r²SCAN run on SnRh2Y in #225, 119Sn Mössbauer spectrum finished: δ_IS (Sn, rel. to CaSnO3 or SnO2) = 1.46 mm/s, ΔE_Q(Sn) = 0.00 mm/s
r²SCAN run on SnInRhBa in #160, 119Sn Mössbauer spectrum finished: δ_IS (Sn, rel. to CaSnO3 or SnO2) = 1.89 mm/s, ΔE_Q(Sn) = -1.18 mm/s, electric field gradient (EFG) V_zz at tin nuclei = 14.2 ×10²¹ V/m², EFG asymmetry parameter η at the Sn site = 0.00
r²SCAN+rVV10 run on SnMgTl2Cl6 in #14, 119Sn Mössbauer spectrum finished: δ_IS (Sn, rel. to CaSnO3 or SnO2) = 4.40 mm/s, ΔE_Q(Sn) = 0.08 mm/s, electric field gradient (EFG) V_zz at tin nuclei = -0.90 ×10²¹ V/m², EFG asymmetry parameter η at the Sn site = 0.36
r²SCAN+rVV10 run on SnBaRb2Sb2 in #26, 119Sn Mössbauer spectrum finished: δ_IS (Sn, rel. to CaSnO3 or SnO2) = 2.47 mm/s, ΔE_Q(Sn) = 1.21 mm/s, electric field gradient (EFG) V_zz at tin nuclei = -14.4 ×10²¹ V/m², EFG asymmetry parameter η at the Sn site = 0.26
r²SCAN run on Hf3Nb3Sn2 in R32, 119Sn Mössbauer spectrum finished: δ_IS (Sn, rel. to CaSnO3 or SnO2) = 1.40 mm/s, ΔE_Q(Sn) = -0.02 mm/s, electric field gradient (EFG) V_zz at tin nuclei = 0.27 ×10²¹ V/m², EFG asymmetry parameter η at the Sn site = 0.00
r²SCAN run on SnIrAs in #14, 119Sn Mössbauer spectrum finished: δ_IS (Sn, rel. to CaSnO3 or SnO2) = 2.09 mm/s, ΔE_Q(Sn) = -1.62 mm/s, electric field gradient (EFG) V_zz at tin nuclei = 19.4 ×10²¹ V/m², EFG asymmetry parameter η at the Sn site = 0.16
r²SCAN+rVV10 run on Sn2MgSe4 in #12, 119Sn Mössbauer spectrum finished: δ_IS (Sn, rel. to CaSnO3 or SnO2) = 3.28 mm/s, ΔE_Q(Sn) = 1.51 mm/s, electric field gradient (EFG) V_zz at tin nuclei = -18.2 ×10²¹ V/m², EFG asymmetry parameter η at the Sn site = 0.03
r²SCAN+rVV10 run on SnO in Pca21, 119Sn Mössbauer spectrum finished: δ_IS (Sn, rel. to CaSnO3 or SnO2) = 2.71 mm/s, ΔE_Q(Sn) = 2.21 mm/s, electric field gradient (EFG) V_zz at tin nuclei = -26.4 ×10²¹ V/m², EFG asymmetry parameter η at the Sn site = 0.24
r²SCAN run on SnInMgSc in #47, 119Sn Mössbauer spectrum finished: δ_IS (Sn, rel. to CaSnO3 or SnO2) = 1.99 mm/s, ΔE_Q(Sn) = -1.40 mm/s, electric field gradient (EFG) V_zz at tin nuclei = 15.4 ×10²¹ V/m², EFG asymmetry parameter η at the Sn site = 0.79
r²SCAN+rVV10 run on SnY6Te3Se2 in #12, 119Sn Mössbauer spectrum finished: δ_IS (Sn, rel. to CaSnO3 or SnO2) = 1.85 mm/s, ΔE_Q(Sn) = -0.06 mm/s
r²SCAN run on SnPd3La4 in #25, 119Sn Mössbauer spectrum finished: δ_IS (Sn, rel. to CaSnO3 or SnO2) = 1.93 mm/s, ΔE_Q(Sn) = 0.45 mm/s, electric field gradient (EFG) V_zz at tin nuclei = -5.43 ×10²¹ V/m², EFG asymmetry parameter η at the Sn site = 0.14
r²SCAN run on SnFeMo in #216, 119Sn Mössbauer spectrum finished: δ_IS (Sn, rel. to CaSnO3 or SnO2) = 1.43 mm/s, ΔE_Q(Sn) = 0.00 mm/s
r²SCAN run on NaSnS2 in R-3m, 119Sn Mössbauer spectrum finished: δ_IS (Sn, rel. to CaSnO3 or SnO2) = 2.77 mm/s, ΔE_Q(Sn) = -0.10 mm/s, electric field gradient (EFG) V_zz at tin nuclei = 1.17 ×10²¹ V/m², EFG asymmetry parameter η at the Sn site = 0.00
r²SCAN run on SnRu2Y2 in #71, 119Sn Mössbauer spectrum finished: δ_IS (Sn, rel. to CaSnO3 or SnO2) = 1.66 mm/s, ΔE_Q(Sn) = -1.57 mm/s, electric field gradient (EFG) V_zz at tin nuclei = 17.1 ×10²¹ V/m², EFG asymmetry parameter η at the Sn site = 0.82
r²SCAN run on Ta6SnSb in Pm-3, 119Sn Mössbauer spectrum finished: δ_IS (Sn, rel. to CaSnO3 or SnO2) = 1.24 mm/s, ΔE_Q(Sn) = 0.00 mm/s
r²SCAN run on SnCuSr in #187, 119Sn Mössbauer spectrum finished: δ_IS (Sn, rel. to CaSnO3 or SnO2) = 1.92 mm/s, ΔE_Q(Sn) = -1.16 mm/s, electric field gradient (EFG) V_zz at tin nuclei = 13.9 ×10²¹ V/m², EFG asymmetry parameter η at the Sn site = 0.00
r²SCAN run on SnNbTiC in #164, 119Sn Mössbauer spectrum finished: δ_IS (Sn, rel. to CaSnO3 or SnO2) = 2.00 mm/s, ΔE_Q(Sn) = 2.30 mm/s, electric field gradient (EFG) V_zz at tin nuclei = -27.7 ×10²¹ V/m², EFG asymmetry parameter η at the Sn site = 0.00
r²SCAN run on Sn2InRh2NiLa3 in #38, 119Sn Mössbauer spectrum finished: δ_IS (Sn, rel. to CaSnO3 or SnO2) = 1.81 mm/s, ΔE_Q(Sn) = -0.77 mm/s, electric field gradient (EFG) V_zz at tin nuclei = 8.75 ×10²¹ V/m², EFG asymmetry parameter η at the Sn site = 0.61
r²SCAN run on SnInTi4 in #12, 119Sn Mössbauer spectrum finished: δ_IS (Sn, rel. to CaSnO3 or SnO2) = 1.66 mm/s, ΔE_Q(Sn) = -1.07 mm/s, electric field gradient (EFG) V_zz at tin nuclei = 12.9 ×10²¹ V/m², EFG asymmetry parameter η at the Sn site = 0.07
r²SCAN+rVV10 run on SnSr3N in #2, 119Sn Mössbauer spectrum finished: δ_IS (Sn, rel. to CaSnO3 or SnO2) = 1.89 mm/s, ΔE_Q(Sn) = -1.44 mm/s, electric field gradient (EFG) V_zz at tin nuclei = 15.8 ×10²¹ V/m², EFG asymmetry parameter η at the Sn site = 0.80
r²SCAN run on SnZr3O8 in #121, 119Sn Mössbauer spectrum finished: δ_IS (Sn, rel. to CaSnO3 or SnO2) = 0.33 mm/s, ΔE_Q(Sn) = -0.76 mm/s, electric field gradient (EFG) V_zz at tin nuclei = 9.12 ×10²¹ V/m², EFG asymmetry parameter η at the Sn site = 0.00
r²SCAN run on SnAu11Sr in #12, 119Sn Mössbauer spectrum finished: δ_IS (Sn, rel. to CaSnO3 or SnO2) = 1.72 mm/s, ΔE_Q(Sn) = 1.08 mm/s, electric field gradient (EFG) V_zz at tin nuclei = -12.2 ×10²¹ V/m², EFG asymmetry parameter η at the Sn site = 0.65
r²SCAN run on SnAgLi2 in #225, 119Sn Mössbauer spectrum finished: δ_IS (Sn, rel. to CaSnO3 or SnO2) = 2.13 mm/s, ΔE_Q(Sn) = 0.00 mm/s
r²SCAN run on Ag5In2Sn in I4/mmm, 119Sn Mössbauer spectrum finished: δ_IS (Sn, rel. to CaSnO3 or SnO2) = 2.34 mm/s, ΔE_Q(Sn) = 0.65 mm/s, electric field gradient (EFG) V_zz at tin nuclei = -7.85 ×10²¹ V/m², EFG asymmetry parameter η at the Sn site = 0.00